Simulation summary

formula & symmetry & theory & E_f [eV atom⁻¹] & experimental value \\
\hline
V3W2 & P4_2/mnm, no. 136 & r2SCAN & 0.0 & - \\
Cd3Se2S & Cc, no. 9 & r²SCAN+rVV10 & -0.7 & - \\
Co5Ni & P-62m, no. 189 & r2SCAN & 0.0 & - \\
alpha-BeH2 & Ibam & r2SCAN & -0.1 & BeH2 (amorphous): formation enthalpy = -19 kJ/mol \\
SiP (silicon monophosphide) & C2/m, no. 12 & r²SCAN+rVV10 & -0.2 & SiP (Cmc21): formation enthalpy = -15 kcal/mol, or -0.325 eV/atom \\
MgV4O10 & P2_1, no. 4 & r²SCAN+U & -2.5 & - \\
PbTiO4 & I4_1md, no. 109 & r²SCANh & -2.1 & - \\
Mo2O3 (dimolybdenum trioxide) & R-3c, no. 167 & r2SCAN & -1.9 & - \\